First-principles data

YPo (Fm-3m), (001) facet, 12.5 Å film by LDA (remark: doubtful: it includes the strain energy of another functional's geometry) -> surface energy γ 0.42 J/m²
TiWMoAl (F-43m), (110) facet, 6.6 Å film by SOGGA (remark: doubtful: it includes the strain energy of another functional's geometry) -> surface energy γ 2.57 J/m²
Ta2Ru5As (Pbam), (100) facet, 8.1 Å film by PBEsol -> surface energy γ 2.91 J/m²
Cr (Im-3m), (311) surface, 11.5 Å film by HSE06 (remark: doubtful: it includes the strain energy of another functional's geometry) -> surface energy γ 4.07 J/m²; vs experimental value: Cr (bcc, Im-3m): mean surface energy = 2.2 J/m²
BaPdAg2In4 (R-3m), (10-10) facet, 6.7 Å film by optPBE-vdW (remark: doubtful: it includes the strain energy of another functional's geometry) -> surface energy γ 0.70 J/m²
Y5Bi4S (I4/m), (110) facet, 20.4 Å film by SOGGA (remark: doubtful: it includes the strain energy of another functional's geometry) -> surface energy γ 0.89 J/m²
MgYNiCu (F-43m), (110) surface, 9.2 Å film by HSE06 (remark: doubtful: it includes the strain energy of another functional's geometry) -> surface energy γ 1.00 J/m²
Ta3NbN4 (Imm2), (100) facet, 7.3 Å film by r2SCAN (remark: doubtful: it includes the strain energy of another functional's geometry) -> surface energy γ 3.37 J/m²
Fe6Co (R-3), (11-20) facet, 15.7 Å film by PBEsol -> surface energy γ 3.14 J/m²
Cd2Hg2SSe3 (P3m1), (11-20) facet, 8.6 Å film by LDA (remark: doubtful: it includes the strain energy of another functional's geometry) -> surface energy γ 0.36 J/m²
Y3PdZn3Si2 (P-62m), (10-10) surface, 17.6 Å film by r²SCAN+SOC -> surface energy γ 1.48 J/m²
Y3CuAl3Si2 (P-62m), (10-10) facet, 11.9 Å film by r²SCAN+SOC -> surface energy γ 1.25 J/m²
La2Se3 (R-3c), (0001) surface, 9.8 Å film by PET-OMat-S (machine-learned potential) -> surface energy γ 0.22 J/m²
IrPdCuGa (F-43m), (110) facet, 8.4 Å film by r2SCAN -> surface energy γ 1.76 J/m²
Nb2CuAl3 (P63/mmc), (10-10) facet, 8.8 Å film by mBEEF (remark: doubtful: it includes the strain energy of another functional's geometry) -> surface energy γ 2.13 J/m²
powellite (CaMoO4), (001) facet, 5.7 Å film by rev-vdW-DF2 (remark: doubtful: it includes the strain energy of another functional's geometry) -> surface energy γ 0.58 J/m²
Ti6In2N (P-3m1), (10-10) facet, 15.3 Å film by PBEsol -> surface energy γ 1.76 J/m²
Pt3Pd2Zn4 (P-3m1), (11-20) surface, 6.4 Å film by PET-MAD-S 1.6 (machine-learned potential) -> surface energy γ 1.45 J/m²
Y3PTe2 (P-3m1), (10-10) facet, 3.6 Å film by SCAN+rVV10 (remark: doubtful: it includes the strain energy of another functional's geometry) -> surface energy γ 1.08 J/m²
Sc4BBrCl4 (C2/m), (010) surface, 5.3 Å film by HSEsol (remark: doubtful: it includes the strain energy of another functional's geometry) -> surface energy γ 1.04 J/m²
CsSbF4 (C2), (100) surface, 11.3 Å film by LDA -> surface energy γ 0.21 J/m²
Hf2CN (P4/nmm), (100) facet, 9.7 Å film by r²SCAN+SOC (remark: doubtful: it includes the strain energy of another functional's geometry) -> surface energy γ 3.51 J/m²
β-Nb2C, (10-10) facet, 15.6 Å film by rev-vdW-DF2 (remark: doubtful: it includes the strain energy of another functional's geometry) -> surface energy γ 3.28 J/m²
alpha-Rb2Te (Pnma), (010) surface, 5.5 Å film by PBEsol -> surface energy γ 0.17 J/m²
PdNiF6 (R-3), (11-20) facet, 7.4 Å film by HSE06 -> surface energy γ 0.69 J/m²
BaPdP (I41md), (100) surface, 10.9 Å film by TM (remark: doubtful: it includes the strain energy of another functional's geometry) -> surface energy γ 0.99 J/m²
Na3NbSe4 (I-43m), (001) facet, 11.0 Å film by r2SCAN -> surface energy γ 0.23 J/m²
CaRu2C2 (I4/mmm), (100) facet, 7.5 Å film by r²SCAN+SOC -> surface energy γ 1.49 J/m²
InGa4AsSb4 (Imm2), (100) surface, 8.7 Å film by BEEF-vdW (remark: doubtful: it includes the strain energy of another functional's geometry) -> surface energy γ 0.47 J/m²
Au3SnBi3 (R-3), (0001) facet, 11.3 Å film by MS-B86bl (remark: doubtful: it includes the strain energy of another functional's geometry) -> surface energy γ 0.25 J/m²
Ta3NbMo2 (P4/mmm), (110) facet, 4.5 Å film by r²SCAN+SOC (remark: doubtful: it includes the strain energy of another functional's geometry) -> surface energy γ 2.74 J/m²
RuWO5 (Pmma), (100) surface, 7.7 Å film by PBEsol -> surface energy γ 0.89 J/m²